Calculated properties

Compound  Space group  Case  Method  Remark  Result
YScAl2N4  No. 12  ε_biax = +1.5% in the (001) plane  r2SCAN meta-GGA  -  largest Al–ligand distance in the first coordination shell 2.217 angstrom; out-of-plane strain ε_⊥ for the (001) orientation -1.878 %
Ag2Zn2AlGaTe6  P1  at 6 GPa  HSE06 hybrid DFT  -  largest Al–ligand distance in the first coordination shell 2.602 angstrom; volume strain ε_V -9.839 %
GaAl2P3  No. 44  -  DFT (PBEsol)  -  largest Al–ligand distance in the first coordination shell 2.367 angstrom
InAlBP3  No. 8  -1.2% [010] uniaxial strain  DFT (PBEsol)  -  largest Al–ligand distance in the first coordination shell 2.372 angstrom; average strain perpendicular to the loading direction 0.224 %
AlBNP  No. 25  -1.2% [001] uniaxial strain  r2SCAN meta-GGA  -  largest Al–ligand distance in the first coordination shell 1.907 angstrom; average strain perpendicular to the loading direction 0.317 %
InGa2AlSb2As2  No. 8  -2% [001] uniaxial strain  HSE06 hybrid DFT  -  largest Al–ligand distance in the first coordination shell 2.654 angstrom; average strain perpendicular to the loading direction 0.504 %
Pd4InGaAl4  C2/m  at 9 GPa  r2SCAN meta-GGA  -  largest Al–ligand distance in the first coordination shell 3.076 angstrom; volume strain ε_V -5.696 %
ScGaAl2N4  No. 25  ε_biax = +1% in the (001) plane  r2SCAN meta-GGA  -  largest Al–ligand distance in the first coordination shell 1.921 angstrom; out-of-plane strain ε_⊥ for the (001) orientation -1.259 %
Ga6AlAsSb6  No. 44  +0.5% [100] uniaxial strain  HSE06 hybrid DFT  -  largest Al–ligand distance in the first coordination shell 2.670 angstrom; average strain perpendicular to the loading direction -0.111 %
Zn2GaAl  C2/m  at 16 GPa  r2SCAN meta-GGA  -  largest Al–ligand distance in the first coordination shell 2.684 angstrom; volume strain ε_V -12.94 %
ScAlN2  No. 26  ε = +1.5% along [010], all other strain components zero  DFT (PBEsol)  doubtful  largest Al–ligand distance in the first coordination shell 1.976 angstrom
GaAlN2  Pmmn  at 2 GPa  r2SCAN meta-GGA  -  largest Al–ligand distance in the first coordination shell 2.059 angstrom; volume strain ε_V -0.750 %
AgAlTe2  No. 31  ε_biax = +0.8% in the (100) plane  r2SCAN meta-GGA  -  largest Al–ligand distance in the first coordination shell 2.740 angstrom; out-of-plane strain ε_⊥ for the (100) orientation -0.732 %
Sc3In3Al2N8  No. 10  -1% [010] uniaxial strain  r2SCAN meta-GGA  -  largest Al–ligand distance in the first coordination shell 2.210 angstrom; average strain perpendicular to the loading direction 0.244 %
GaAlPSb  No. 25  -  r2SCAN meta-GGA  -  largest Al–ligand distance in the first coordination shell 2.619 angstrom
Ag4Al  Immm  -  r2SCAN meta-GGA  -  largest Al–ligand distance in the first coordination shell 2.912 angstrom
Ni2Al  No. 36  P = 5 GPa  r2SCAN meta-GGA  -  largest Al–ligand distance in the first coordination shell 2.553 angstrom; volume strain ε_V -2.660 %
ZnGaAlS2O2  C2  +1% biaxial strain in the (001) plane  HSE06 hybrid DFT  -  largest Al–ligand distance in the first coordination shell 1.780 angstrom; out-of-plane strain ε_⊥ for the (001) orientation -0.574 %
Al2BP3  No. 44  -  DFT (PBEsol)  -  largest Al–ligand distance in the first coordination shell 2.369 angstrom
Al6P5As  No. 21  +1.6% [010] uniaxial strain  r2SCAN meta-GGA  -  largest Al–ligand distance in the first coordination shell 2.438 angstrom; average strain perpendicular to the loading direction -0.511 %
In4AlP4As  No. 44  -  HSE06 hybrid DFT  -  largest Al–ligand distance in the first coordination shell 2.473 angstrom